First-principles data

compound & space group & method & remark & result \\
\hline
orthorhombic Y$_2$InGa$_3$ & Fmmm, orthorhombic & r2SCAN meta-GGA & - & (ρλ)_max (worst transport axis) 22.2 ×10⁻¹⁶ Ω m² \\
orthorhombic rubidium tetrachlorocuprate & Cmce, orthorhombic & r2SCAN+rVV10 & - & elastic stiffness C44 15.8 GPa; elastic stiffness C55 4.5 GPa; elastic stiffness C66 4.5 GPa \\
LaYAgAu & Amm2 & r2SCAN meta-GGA & - & density 8.46 g/cm^3 \\
BaCa6Mg & R-3m & r2SCAN meta-GGA & - & heat of formation 0.05 eV atom⁻¹ \\
triclinic C$_5$H$_{10}$N$_{10}$O$_2$ & P$\bar{1}$, triclinic & r2SCAN+rVV10 & - & average volume of carbon atoms by Bader partitioning 7.7 Å3; average volume of hydrogen atoms by Bader partitioning 5.1 Å3; average volume of oxygen atoms by Bader partitioning 15.4 Å3; average volume of nitrogen atoms by Bader partitioning 13.6 Å3 \\
monoclinic Tl$_3$YSc$_2$Se$_6$ & C2/m, monoclinic & r2SCAN+rVV10 shifted to the HSE06 gap & - & refractive index n along [100] at λ = 589 nm 3.14; refractive index along the b axis at 589 nm 3.15; RI (λ = 589 nm, ⊥ ab plane) 3.38 \\
Mg2CdTe3 & Cc & r2SCAN+rVV10 & - & elastic stiffness C44 11.5 GPa; elastic stiffness C55 11.5 GPa; elastic stiffness C66 15.2 GPa; elastic stiffness C15 5.1 GPa; elastic stiffness C25 -5.2 GPa; elastic stiffness C35 -0.1 GPa \\
Pd3SnTe & Pmmn & r2SCAN+rVV10 & - & mean atoms-in-molecules (AIM) charge on Pd -0.30 e; mean atoms-in-molecules (AIM) charge on Sn 0.72 e; mean atoms-in-molecules (AIM) charge on Te 0.18 e \\
Ba4TeSeI2 & P2/m & r2SCAN+rVV10 & - & CIELAB lightness L* 22; CIELAB a* (+ red, − green) 4; b* -17; chroma (C*$_{ab}$) 18 \\
monoclinic MnCrF$_4$ & P2$_1$/c, monoclinic & r2SCAN+U & - & mean atoms-in-molecules (AIM) charge on Mn 1.67 e; mean atoms-in-molecules (AIM) charge on Cr 1.61 e; mean atoms-in-molecules (AIM) charge on F -0.82 e \\
triclinic Ni$_8$Rh$_6$Zn & P$\bar{1}$, triclinic & r2SCAN meta-GGA & - & magnetic moment per atom 0.75 Bohr magnetons per atom \\
CuFeBr3Cl & P1 & r2SCAN+U+rVV10 shifted to the HSE06 gap & - & computed absorption edge offset above E$_g$ 0.03 eV; direct optical absorption onset E$_{onset}$ at 10 μm⁻¹ 2.19 eV; direct optical absorption coefficient α at λ = 589 nm 0.00 per μm; ideal solar cell efficiency η (thickness L = 0.5 μm, direct absorption) 19.2 % \\
tetragonal Ti$_8$Pd$_3$Ag & P4/mmm, tetragonal & r2SCAN meta-GGA & metallic, and in good metals electrons carry most of the heat & ratio of bulk to shear moduli (K/G) 2.50; longitudinal sound velocity 5.62 km/s; transverse speed of sound 2.87 km/s; average speed of sound 3.22 km/s; Debye temperature 378 K; minimum lattice thermal conductivity κ$_{min}$ 0.99 W/mK \\
rhombohedral Y$_8$AuAs$_3$Te$_4$ & R$\bar{3}$m, rhombohedral & r2SCAN+rVV10 & - & (ρλ)_max (worst transport axis) 42.4 ×10⁻¹⁶ Ω m²; transport spin polarization P$_t$ 19 % \\
monoclinic Cu$_2$Co$_3$Mn$_3$O$_{16}$ & Cm, monoclinic & r2SCAN+U & - & largest sphere-integrated spin magnetisation 2.62 μ_B \\
rhombohedral Tl$_3$In$_3$SnI$_8$ & R$\bar{3}$m, rhombohedral & r2SCAN+rVV10 & - & mean atoms-in-molecules (AIM) charge on Tl 0.58 e; mean atoms-in-molecules (AIM) charge on In 0.64 e; mean atoms-in-molecules (AIM) charge on Sn 0.99 e; mean atoms-in-molecules (AIM) charge on I -0.58 e \\